Computed values

The (11-20) surface of CsRbPtC2 (space group P3m1) (8.2 Å film) was studied in PBEsol, where its surface energy equals 0.33 J/m².
Within r2SCAN-L, InSbS₄ (space group P2/m) is found to have a hole mass (harmonic mean over directions) of 0.836 m_e.
Au substituting for Rh in TiIr6Rh (space group Fm-3m) (1 in 4) was studied in HSE06, where its density of states within about 0.4 eV of the Fermi level equals 0.612 states/eV per atom.
Substitutional P on the C site (P_C) (site 3 of 8) in ordered Ta₀.₅Nb₀.₅C (space group R3m) (doped with 12.5% phosphorus) was studied in r²SCAN, where its lattice constant a equals 3.182 Å, its lattice constant c equals 64.58 Å, its mean distance from the doped site to its 6 nearest neighbours equals 2.624 Å and its change in volume per atom equals 5.518 %.
Substitutional In on the Al site (In_Al) in Ba₃AlN₃ (barium aluminum nitride) (space group P6₃/m) (sublattice concentration 1/6) was studied in evGW@r2SCAN, where its calculated widest gap near the Fermi level equals 0.523 eV and its calculated gap between filled and empty levels equals 0.523 eV.
A neutral Zn monovacancy (V_Zn) in Ni-Zn-Al compound NiZn₂Al₆ (space group P31m) (27-atom supercell) was studied in r²SCAN, where its mean outward shift of the defect site's first shell of neighbours equals -0.067 Å and its largest shift of a host atom equals 0.096 Å.
Within SG4, the (110) surface of WRu3CoSi5 (space group P4mm) (6.2 Å film) is found to have a density of states within about 0.2 eV of the Fermi level of 0.631 states/eV per atom.
Within r²SCAN, substitutional Hf on the Al site (Hf_Al) in cubic AlN (space group F4̄3m) (doped with 3.7% hafnium) is found to have a lattice constant a of 4.392 Å, a mean distance from the doped site to its 4 nearest neighbours of 2.032 Å and a change in volume per atom of 1.526 %.
Within EAM (force field), a (100) slab of Ti-Ni-Cu compound TiNi₅Cu₂ (space group I4/mmm) (3.6 Å slab) is found to have a surface energy of 1.74 J/m².
La₃Fe₂B₂N₃ (space group I4/mmm) was studied in PBEsol+DMFT, where its largest lasting moment of a d shell in the paramagnet equals 1.493 μB, its largest instantaneous moment of a d shell equals 2.232 μB and its mass enhancement of the quasiparticles equals 3.855.
A neutral Pd monovacancy (V_Pd) (3-fold site) in Sr₃Pd₄Bi₂Sb₂ (strontium palladium bismuth antimonide) (space group P3̄m1) (44-atom supercell) was studied in HSE06, where its density of states within about 0.4 eV of the Fermi level equals 0.270 states/eV per atom.
When bulk AuAl (phase not stated) is measured, the band gap is 0 eV (metallic, no gap). Within MGGAC, a (010) slab of Au-Al compound AuAl (space group Pnma) (7.0 Å slab) is found to have a calculated band gap of 0.00 eV.
Within MACE-MPA-0 (machine-learned potential), Zr5Al3 (space group Fmmm) is found to have a bulk modulus of 105 GPa.
ordered Ba₂SiTe₂.₅S₁.₅ (space group P1) was studied in TASK, where its mean electron effective mass equals 0.69 electron masses.
GaSiO₃ (space group P3̄1m) was studied in LDA (remark: doubtful: it includes the strain energy of another functional's geometry), where its formation energy equals -2.57 eV per atom.
A (100) slab of ZnTa₂O₆ (zinc tantalum oxide) (space group P4₂/mnm) (9.5 Å slab) was studied in PBEsol, where its ionization potential equals 7.72 eV.
A (0001) slab of Mn₃C₂ (manganese carbide) (space group R3̄c) (8.8 Å slab) was studied in PET-OMat-S (machine-learned potential), where its surface energy equals 2.45 J/m².
Within MS-PBEl, a (100) slab of La-Ir-Zn compound La₅Ir₂Zn₅ (space group C2/m) (11.5 Å slab) is found to have a work function of 2.46 eV.
Within HSE06, the (100) surface of PdAu4In (space group C2/m) (8.7 Å film) is found to have a work function of 4.92 eV.
Within r²SCAN, substitutional Se on the N site (Se_N) in B1 ZrN (sublattice concentration 1/27) is found to have a substitution energy of 4.35 eV.
Within r²SCAN, the Yb-Al-Pt-Bi compound Yb₈AlPt₇Bi₈ (space group P4̄m2) (well-separated dopants) (remark: doubtful) is found to have an interaction energy of the pair (negative for attraction) of 0.082 eV.
Within r2SCAN+rVV10, Ge₅Si (space group P2₁) (remark: doubtful: it includes the strain energy of another functional's geometry) is found to have a formation energy of 0.18 eV per atom.
Within LAK, Li substituting for Mo in 2H-MoTe2 (space group P63/mmc) (1 in 8) (remark: doubtful: the moment doesn't fit the electron count, so bands are partly filled on this k-mesh) is found to have a net spin moment of the cell of 3.624 μB and a largest spin moment on one atom of 0.887 μB.
Within vdW-DF-cx, Ba₇Al₄Ge₉ (barium aluminum germanide) (space group Fmm2) is found to have a density of states within about 0.4 eV of the Fermi level of 0.334 states/eV per atom.